Computed values

## LaS2 (space group #129), on the lattice of ErS2
LDA+U results
density of states within about 0.2 eV of the Fermi level: 0.168 states/eV per atom

## ordered Sn0.5Ge0.5 (space group #186)
PBE+D3(BJ) results
energy relative to the R3m structure: -26.92 meV/atom